Computed values

SrPd2Ag3 [P6/mmm] by r2SCAN meta-GGA → rigidity modulus 37 GPa, elastic modulus 98 GPa
monoclinic W2Al3Ge [C2] by r2SCAN meta-GGA → rigidity modulus 76 GPa, elastic modulus 200 GPa